Calculated properties

crystal & symmetry & system & method & remark & substitution energy [eV] \\
\hline
Ca$_{2}$BN$_{2}$F & Pnma & Ni$_\text{B}$ center, 1 in 8 & DFT-HSE06 & - & 4.91 \\
Fe2Co & P-3m1 & Ni substituting for Co, 1 in 9 & MACE-MPA-0 (machine-learned potential) & - & 0.24 \\
LaIrSiN & #129 & bismuth substitutional on iridium, 1 of 8 replaced & DFT-PBEsol & - & 4.91 \\
wolframite-type ScTaO4 & P2/c & Br substituting for O (next to 2 Sc and 1 Ta), 1 in 16 & DFT-HSE06 & - & 6.36 \\
Cs2WSBr5 & I4mm & As substituting for S, 1 in 4 & r2SCAN+SOC & doubtful: it includes the strain energy of another functional's geometry & 1.57 \\
La$_{6}$Bi$_{2}$AsTe$_{3}$ & P-1 & Pb$_\text{Bi}$ center, 1 in 6 & rev-vdW-DF2 & doubtful: it includes the strain energy of another functional's geometry & 0.84 \\
RuScBa$_2$O$_6$ & Fm-3m & Eu$_\text{Ba}$ defect, 1 of 6 replaced & DFT-r2SCAN & not the ground state; doubtful: it includes the strain energy of another functional's geometry & -0.20 \\
Nb$_{2}$MoZn & P4/mmm & Hf$_\text{Nb}$ center, 1 in 16 & DFT-HSE06 & doubtful: it includes the strain energy of another functional's geometry & -0.22 \\
Ca$_{2}$Al$_{2}$O$_{5}$ (dicalcium aluminate) & Ima2 & Y$_\text{Ca}$ center, 1 in 8 & SevenNet-l3i5 (machine-learned potential) & - & 0.27 \\
BaPtAuAs$_{2}$ & Cmme & Rb$_\text{Ba}$ center, 1 in 6 & DFT-PBEsol & - & 2.27 \\
BeZn3Se4 & P-43m & Te substituting for Se, 1 in 16 & PET-OMat-S (machine-learned potential) & - & 0.71 \\
Rb$_{2}$PdO$_{2}$ & Immm & N$_\text{O}$ center, 1 in 14 & SevenNet-0+D3(BJ) (machine-learned potential) & - & 3.42 \\
Sc$_{5}$Ir$_{6}$Sn & C2/m & Nb$_\text{Sc}$ center (site 2 of 3), 1 in 10 & AM05 & doubtful: it includes the strain energy of another functional's geometry & 1.44 \\
Zr$_{2}$PtAu$_{3}$ & P4mm & Mo$_\text{Zr}$ center (next to 6 Au and 4 Pt), 1 in 8 & mBEEF & doubtful: it includes the strain energy of another functional's geometry & 3.41 \\
stannite Cu2CdSnSe4 & I-42m & N substituting for Se, 1 in 16 & DFT-HSE06 & doubtful: it includes the strain energy of another functional's geometry & 3.32 \\
TiOsRuSi & F-43m & B$_\text{Si}$ center, 1 in 8 & TPSS & doubtful: it includes the strain energy of another functional's geometry & 2.88 \\
SrMgNiGa & R3m & La$_\text{Sr}$ center, 1 in 8 & DFT-r2SCAN & - & -0.17 \\
TiVMo$_{6}$ & P4/mmm & Zr$_\text{V}$ center, 1 in 4 & DFT-HSE06 & - & 1.00 \\
MgGaAlO4 & Cm & Zn substituting for Al (6-fold site), 1 in 8 & r2SCAN+rVV10 & - & 6.10 \\
Sr$_{2}$AlNbO$_{6}$ (strontium aluminum niobate) & Fm-3m & Mo$_\text{Al}$ center, 1 in 4 & DFT-HSE06 & doubtful: it includes the strain energy of another functional's geometry & 4.09 \\
In$_{6}$Al$_{2}$P$_{5}$Sb$_{3}$ & Pm & Ru$_\text{In}$ center (site 5 of 6), 1 in 12 & PET-OMat-S (machine-learned potential) & - & 1.71 \\
Sr$_{3}$TiO$_{5}$ & I4/mcm & Na$_\text{Sr}$ center (10-fold site), 1 in 12 & BEEF-vdW & - & 3.71 \\
Hf$_{3}$ZnGa$_{3}$ & C2/m & Ge$_\text{Ga}$ center (next to 1 Ga, 5 Hf and 3 Zn), 1 in 18 & r2SCAN+SOC & doubtful: it includes the strain energy of another functional's geometry & 0.02 \\
Sc$_{2}$MnRh$_{5}$B$_{2}$ & P4/mbm & Co$_\text{Mn}$ center, 1 in 4 & DFT-r2SCAN & not the ground state & 0.87 \\
Sr$_{2}$CaAg$_{2}$Al$_{7}$ & C2/m & Cd$_\text{Al}$ center (6-fold site), 1 in 21 & PET-MAD-S 1.6 (machine-learned potential) & - & 0.04 \\
ScRhAu$_{2}$ & P4/mmm & Zr$_\text{Sc}$ center, 1 in 8 & SevenNet-0 (machine-learned potential) & - & 0.34 \\
Ti$_{6}$CO$_{2}$ & P-31m & N$_\text{O}$ center, 1 in 6 & LAK & doubtful: it includes the strain energy of another functional's geometry & 1.87 \\
Mn$_{3}$SnGe$_{2}$ & P6/mmm & In$_\text{Ge}$ center, 1 in 12 & AM05 & doubtful: it includes the strain energy of another functional's geometry & 1.25 \\
2H-tin(IV) sulfide & - & Cd$_\text{Sn}$ center, 1 in 9 & rVV10 & - & 1.58 \\
SrAg$_{6}$As$_{2}$ & P4/mmm & Zn$_\text{Ag}$ center (site 1 of 3), 1 in 24 & DFT-HSE06 & - & -0.09 \\
Fe2CoAl & F-43m & Ge substituting for Al, 1 in 8 & DFT-r2SCAN & doubtful & 0.43 \\
ZnGeO3 & Pnma & Co substituting for Ge, 1 in 8 & DFT-r2SCAN & doubtful: the run may have ended in a false, metastable or unconverged electronic or spin state & 3.18 \\